With r2SCAN+rVV10, we obtain for orthorhombic Mg2ThSe4 in Cccm a magnetic moment of 0.0 μB per atom.